Computed values

| crystal | symmetry | system | functional | result |
|---|---|---|---|---|
| Ti₅LiC₄O₂ | P-3m1 | spin-orbit: if heavy | r2SCAN meta-GGA | phonon-limited resistivity at 300 K along the most conductive direction (r2SCAN, with any spin-orbit correction) 10.41 uOhm cm; ρ_max/ρ_min over directions (r2SCAN, SOC-corrected where applicable) 84.76; r2SCAN Ziman electron-phonon resistivity at 77 K, SOC-corrected where applicable 0.63 uOhm cm; temperature coefficient of the phonon-limited resistivity at 300 K 0.529 % per K; τ_Drude (300 K, r2SCAN, SOC-corrected where applicable) 30.6 fs; plasma frequency ω_p (r²SCAN, with any spin-orbit correction) 3.21 eV |
| La2PdThO6 | P4/mmm | - | HSE06 hybrid DFT | calculated minimum direct band gap 1.29 eV |